O vacancy with added 2 H near the interface of Hf0.5Zr0.5O2/SiO2 on Si(001), 0.1 Å into the amorphous SiO2 from interface 2, the first interface of SiO2 with Hf0.5Zr0.5O2 by DFT (r2SCAN) (remark: one site in one model; not checked against measurements) → passivation energy relative to H2 molecules (negative if exothermic) with the Fermi level at Si midgap -0.89 eV
N_O with added H near the a-Al2O3/a-InGaZnO4 interface, 0.2 Å into the amorphous InGaZnO4 from interface 1 by HISS (remark: one site in one model; includes a wider rearrangement of the stack; its depth differs with its charge; the passivant doesn't stay bonded at the defect; an unsure charge correction; not checked against measurements) → passivation reaction energy referenced to H2 molecules, with the Fermi level at mid-gap of amorphous InGaZnO4 (negative = exothermic) -1.81 eV
O dangling bond (backed by one Ge) with added H near the interface of GeO2 on Ge(111), 5.3 Å into the amorphous GeO2 from interface 2 by HISS (remark: one site in one model; a lower structure may be missing; not checked against measurements) → passivation energy relative to H2 molecules (negative if exothermic) with the Fermi level at Ge midgap -2.47 eV
near-interface V_N–H defect in the Al2O3/GaN(0001) stack, 6.2 Å into the GaN from interface 2, the N face, (000-1), of GaN against Al2O3 by DFT (r2SCAN) (remark: one site in one model; the passivant doesn't stay bonded at the defect; not checked against measurements) → passivation reaction energy relative to H2 molecules, with the Fermi level at GaN midgap (negative if exothermic) 0.33 eV